Formula  Space group  System  Functional  Remark  Result  measured
SrIrGaO₆  P312  -  r2SCAN  -  lattice parameter along the a axis 5.145 angstrom; lattice constant c 5.356 angstrom; theoretical density 6.025 g/cm3; ⟨d_NN⟩ 1.973 angstrom; shortest interatomic contact 1.894 angstrom  -
MgYPd₅P₂  P4/mmm  -  r2SCAN  -  density of states within about 0.4 eV of the Fermi energy 0.248 states/eV per atom  -
anatase TiO2  I41/amd  (101) surface, 14.0 Å film  r2SCAN+D3(BJ)-ATM  -  electron affinity χ 5.0 eV  TiO2 (anatase, I41/amd): electron affinity = 4.1 eV (conduction band minimum relative to vacuum)
ScCu3Ga2  P63/mmc  -  MACE-MPA-0 (machine-learned potential)  without LO-TO splitting  maximum zone-center phonon frequency (no LO-TO splitting) 208 cm-1  -
Ti₅Se₄  I4/m  W-for-Ti substitution (W_Ti) (7-fold site), 1 of 15 replaced  HSE06  -  substitution energy E_sub 1.8 eV  -
Au₇GaSn₂Sb₂  I4/mmm  neutral Ga on the Sn site (Ga_Sn), relative to the pure elements, supercell of 24 atoms  PET-OMat-S (machine-learned potential)  -  formation energy E_f -0.1 eV  -
InGa₅Te₃Se₃  Cm  atomically thin sheet, 2-layer slab  r2SCAN+D3(BJ)  doubtful  electron affinity χ 3.6 eV  -
Ta2Al3  -  (100) film, about 9 Å thick  r2SCAN  -  density of states within about 0.2 eV of the Fermi energy 0.358 states/eV per atom  -